crystal; symmetry; case; functional; remark; result
GaAl3P4; P-43m; Ni on Al's site, an ordered alloy; DFT (r2SCAN); -; "unpaired-electron count n_unp at a net charge of 0 3; unpaired-electron count n_unp at a net charge of -1 2; unpaired-electron count n_unp at a net charge of -2 1; local magnetic moment on the Ni atom in charge state 0, within its PAW sphere 1.33 Bohr magnetons; local magnetic moment on the Ni atom in charge state -1, within its PAW sphere 1.20 Bohr magnetons; local magnetic moment on the Ni atom in charge state -2, within its PAW sphere 0.72 Bohr magnetons"
gas-phase transition state leading from IrH(CO)3 and CH4 to the oxidative-addition product IrH2(CH3)(CO)3; -; reaction path with spin multiplicity 1; ωB97X-D3(BJ); -; "imaginary frequency magnitude 974 1/cm; overall charge on the first reactant's atoms by Hirshfeld (stockholder) partitioning -0.02 e"
Hf_Ni defect 5.0 Å beneath the Ni/Si-terminated (010) surface of NiSi; -; unit cell with b < a < c; rev-vdW-DF2; -; "signed vertical distance of Hf above the clean slab's top atoms -4.82 Å; displacement Δr of Hf from its nominal lattice site 0.33 Å; distance from the hafnium atom to its nearest silicon neighbor 2.54 Å; distance from the hafnium atom to its nearest nickel neighbor 2.62 Å; Bader charge on Hf 1.23 e; maximum host-atom displacement Δr_max 0.46 Å"
pristine Pt(111) surface; -; "reaction C5H5* → C5H4* + H* (ligand's decomposition on a metal; following CpH → C5H5* + H), lateral cell area of 1.07 nm²"; r2SCAN+rVV10; its electronic state is in doubt; "zero-point energy correction to the activation energy -0.16 eV; ΔZPE of reaction -0.19 eV"
amorphous In-Ga-Zn oxide (In:Ga:Zn = 3:2:1); -; "In atom (bonded to 5 O; to 6 O without the defect; 2.24 Å from the defect) at an O vacancy (charge +2; the missing O was bonded to 4 In; nearest metals In at 2.2 Å, In at 2.4 Å, In at 2.5 Å, In at 2.5 Å and In at 3.0 Å)"; LAK on r2SCAN geometries; "such values missed their lab check, which had only other elements; a learned potential made the glass"; nuclear quadrupole interaction constant C_Q(¹¹⁵In) 255 MHz
a shorted capacitor of tetragonal (P4mm) KNbO3 (001) between Ni-ended NiAl(001) electrodes; -; 16 cation planes thick, ending in NbO2 below and KO above, CsCl-type NiAl strained to fit the film, abrupt single-domain model, polarized toward the top interface; LDA on r2SCAN+rVV10 geometries; "the same calculation in HSE06 missed its lab check; sensitive to the k-mesh; carriers spilled into the film in r2SCAN+rVV10, so barriers and fields reflect a pinned band edge, not the interface"; "electron barrier height for polarization directed away from the interface -0.14 eV; n-type Schottky barrier with polarisation pointing towards the interface -0.25 eV; Φ_p (P pointing away from the interface) 1.67 eV; hole injection barrier at the electrode to which the polarization points 1.77 eV"
the aqueous cleavage of the Ge-Ge bond of Ge(GeH3)2(OH)-GeH3 (a cluster model of germanium) by NH2O⁻; -; 3 further explicit waters, etchant at 1 mol/L, associative path; r2SCAN-D4/SMD//B3LYP-D4; "this method missed its lab check; no saddle was found, so a constrained structure stands in for it"; Gibbs free energy of TS2 (Ge–Ge bond cleavage) relative to the separated reactants at 25 °C 65.3 kJ mol⁻¹
monoclinic ZrO2; P21/c; C on O's site next to Ti on Zr's site, charge +4, at a 3-fold site of O, C1 symmetry, local vibrational mode: the highest of 2, mainly a stretch of O-C; HSE06 at r2SCAN's lattice; "its lab check passed, but had no case like this; the structure may be metastable in r2SCAN"; ω_harm 1518 1/cm
amorphous Ga-Zn oxide (Ga:Zn = 1:1); -; "Ga atom (bonded to 4 O; 2.63 Å from the defect) at interstitial H (charge -1; as a hydroxyl; nearest metals Zn at 2.3 Å, Zn at 2.4 Å, Ga at 2.6 Å, Zn at 2.9 Å and Ga at 2.9 Å)"; HSE06 on r2SCAN geometries; "such values missed their lab check; a learned potential made the glass; metals trap two of the electrons; includes a lasting rearrangement of the glass; the sign means little, as η is near 1"; ⁷¹Ga C_Q -12.8 MHz
rutile GeO2; P4_2/mnm; defect pair of a silicon dopant on a germanium site and a germanium vacancy, charge -2, spin 1, about C1 symmetry, nucleus: O with 1 Si at 1.80 Å and 1 Ge at 1.93 Å, 4.16 Å from the atom with the most spin; DD-PBE0 on HSE06 geometries; -; "isotropic ¹⁷O hyperfine constant A_iso -29.0 MHz; anisotropic ¹⁷O hyperfine coupling constant b (A∥ = a + 2b) -65.4 MHz; spin density integrated over the atom's Voronoi cell 0.852 electrons"
HCl-induced Sn–O bond scission in SnF3-OSi(OH)3 (a cluster representing tin silicate) in water; -; via initial addition of the incoming ligand to the metal, 1 M etchant as a preformed complex, 3 added explicit waters; B3LYP-D4/C-PCM; "this method missed its lab check; the metal has fewer neighbors than in many solids, so may react far more easily than its film; the metal may hold too few waters; ωB97M-V's barriers on metals are below measured ones; forms with a further bridge, which can be much lower, were left out"; ΔG at 25 °C from the lower to the upper of the two points defining the ωB97M-V barrier 61.4 kJ mol⁻¹
a free-standing (001) film of 6 cation layers cut from tetragonal (P42/nmc) Hf0.5Zr0.5O2; -; indexed on a 3.6 × 3.6 × 5.2 Å cell, Hf and Zr in alternate planes, with 4 H2O taken up on each face per 26 Å² cell; r2SCAN+rVV10; "not checked against measurements; it may have no barrier to the lower form; some molecules are loosely bound and turn easily; sensitive to the arrangement of H; only metastable"; "mean Bader charge of H2O bound to no cations (at the face with the higher vacuum level) 0.00 e; avg. bond length of H2O bound to 2 cations (higher-E_vac face) 2.45 Å; avg. Bader charge of 2-fold cation-coordinated H2O on the slab face with higher E_vac -0.02 e"